- NbCl₅ on θ = 0.25 ML O (hcp hollows, 2×2) on Ru(0001), molecular adsorption, coverage 0.99 nm⁻²: rev-vdW-DF2 shortest Nb-O bond length between adsorbate and surface 2.04 angstrom
- Nb(OEt)5 adsorbed on hydroxylated α-Al2O3(0001), with 15.3 bridging OH per nm², molecular adsorption, coverage 0.73 nm⁻²: r2SCAN+rVV10 shortest Nb-O bond length between adsorbate and surface 2.23 angstrom, d_min(H···O) for O-H···O hydrogen bonds donated by the surface 1.74 angstrom, largest-magnitude change in Nb-O bond length on adsorption (signed) 0.056 angstrom